Formula & Case & Method & Remark & Surface energy per unit area (mean of both faces, relative to the crystal and free HCl and H2O at 0 K) [J m-2] & Energy above the monoclinic bulk (space group P21/c), with HCl and H2O referenced to the free molecules at 0 K [meV per cation] & E_rel with respect to the lowest minimum located for this film [meV per cation] \\
\hline
slab model of the tetragonal Hf0.5Zr0.5O2 (001) surface (P42/nmc, free-standing, 6 cation layers) & orientation referred to a 3.6 Å × 3.6 Å × 5.2 Å cell, cation planes alternately Hf and Zr, 1 surface O per 26 Å² on each face replaced with 2 Cl apiece & r2SCAN+rVV10 & not checked against measurements; it may have no barrier to the lower form; only metastable & 1.40 & 467.4 & 202 \\